crystal; system; method; result
[RuF3(OH)(H2O)2] in water; octahedral, triplet; ωB97M-V/SMD//B3LYP-D4 with no outer waters; "lowest Ru–F Wiberg bond index 0.52; Ru–F Wiberg bond index (highest value) 0.57; Ru–OH Wiberg bond index 0.80; minimum Ru–water Wiberg bond order 0.26; maximum ruthenium–water bond order (Wiberg) 0.33"
aqueous [RuF5(H2O)]²⁻; octahedral, doublet; ωB97M-V/SMD//B3LYP-D4 with no outer waters; "lowest Ru–F Wiberg bond index 0.37; Ru–F Wiberg bond index (highest value) 0.41; Ru–OH₂ bond order (Wiberg) 0.26"